Sr₂WTiO₆ in C2/m, -0.8% uniaxial deformation along [100]; SevenNet-l3i5 (machine-learned potential); strain energy 0.756 meV/atom; applied uniaxial stress (σ > 0 for tension) -0.845 GPa